{"formula": "ruthenium monoaluminide", "sg": "Pm-3m", "case": "O_i diffusion, H2O/H2 atmosphere at 1 bar per gas, treated as a dilute solid solution with no compound precipitation", "xc": "r2SCAN+rVV10 + harmonic transition-state theory on rescaled r2SCAN geometries and vibrations", "remark": "not checked against measurements", "log10 of the permeability in atoms/(m s) (100 °C)": -19.9, "log10 of the permeability in atoms/(m s) (400 °C)": -1.8, "log10 of the permeability in atoms/(m s) (800 °C)": 6.7}